Calculated properties

BEEF-vdW, on RPBE's structures predicts that the (51-1) surface of η2-CuAl in C2/m (slab: large) has a BEEF-vdW sulfur adsorption energy E_ads of -1.83 eV. DFT-r2SCAN predicts that Nb₂Mo₂C₃ in C2/m has a mass density of 8.10 g/cc, a ΔE vs. competing phases of 41 meV atom⁻¹, a crystal binding energy relative to isolated atoms of 7.10 eV atom⁻¹ and a DOS(E_F) of 0.47 per eV per atom. DFT-r2SCAN predicts that Sm₈IrPd₇Sb₁₆ in I-4m2 (remark: 4f moments left out) has a magnetic moment of 0.00 Bohr magnetons per atom. DFT-r2SCAN predicts that ZrS in P4/nmm has a degree of elongation of the equilibrium particle shape of 1, a flatness of the minimum-surface-energy crystal shape of 2.03, a Wulff area ratio A_{hkl}/A_total for the dominant form of 50 %, an average surface energy of the equilibrium crystal shape of 0.53 J/m^2, a formation energy of a 5 nm nanoparticle of -1.568 eV atom⁻¹ and a sphericity of the Wulff shape of 0.76. DFT-r2SCAN gives the (10-2) surface of NaCdGe in P21/c a surface energy γ of 0.51 J/m^2. DFT-r2SCAN gives the (311) facet of Zr₂Ir₆B in Fm-3m a surface energy γ of 2.97 J/m^2. DFT-r2SCAN predicts that Hf₂FeGe₂ in C2/m has a mean atomic volume of 16.7 A^3/atom. r2SCANh predicts that Li₃CuNb₈O₂₂ in P1 has a mean atomic volume of 12.1 A^3/atom. r2SCAN+rVV10 predicts that the (100) surface of half-Heusler ScNiSb in F-43m has a semilocal EA of 3.51 eV and a semilocal ionization energy of 3.86 eV. DFT-r2SCAN gives PrAlTeO₆ in P-31c (remark: 4f moments left out) a magnetic moment of 0.00 Bohr magnetons per atom. DFT-r2SCAN gives Zr₄Ga₃Ge in Pmm2 a degree of elongation of the equilibrium particle shape of 1.06, a flatness of the minimum-surface-energy crystal shape of 1.01, an average surface energy of the equilibrium crystal shape of 1.72 J/m^2, a formation energy of a 5 nm nanoparticle of -0.522 eV atom⁻¹ and a sphericity of the Wulff shape of 0.91. DFT-r2SCAN predicts that CaHf₄N₆ in C2/m has a shear modulus G of 95 GPa and a modulus of elasticity of 238 GPa.